DFT results

compound  case  theory  Al-centred 3s character of the orbital holding the additional electron in the fragmented anion [%]  Cl-centred 3p character of the orbital holding the additional electron in the fragmented anion [%]  Al-centred 3p character of the orbital holding the additional electron in the fragmented anion [%]  contribution from outside the free atoms' occupied shells to the added electron's orbital in the fragmented anion [%]  √⟨r²⟩ for the orbital holding the added electron in the fragmented anion [Å]
gaseous AlCl2(PH3)  name: dichloro(phosphine)aluminium  ωB97M-V//ωB97X-D3(BJ)  53  23  18  5  2.0